Calculated properties

Formula & Space group & System & Method & Electron effective mass m* [m_0] \\
\hline
GaAl2P3 & P3m1 & -2.4% biaxial strain in the (0001) plane & DFT (LDA) & 0.32 \\
hexagonal YLaH$_{6}$O$_{6}$ & P$\bar{6}$ & - & LAK & 0.61 \\